First-principles data

| compound | space group | theory | remark | net magnetic moment μ [μB/atom] |
|---|---|---|---|---|
| rhombohedral Ca3H2S2 | R-3m, rhombohedral | r²SCAN | - | 0.00 |
| trigonal dihafnium sulfide (Hf2S) | P-3m1, trigonal | r²SCAN | - | 0.00 |
| EuPb2Sb2 | P-3m1 | r2SCAN+rVV10 | the magnetic order is undecided | 1.40 |
| cubic OsSr2H6 | Fm-3m, cubic | r²SCAN | - | 0.00 |
| tetragonal Al2TeS2 | I4_1md, tetragonal | r2SCAN+rVV10 | - | 0.00 |
| triclinic Sn5Nb2 | P-1, triclinic | r²SCAN | - | 0.00 |
| monoclinic yttrium oxide fluoride (YOF) | P2_1/c, monoclinic | r2SCAN+D4 | - | 0.00 |
| Sr2Pd6B | Fm-3m | PBEsol | - | 0.00 |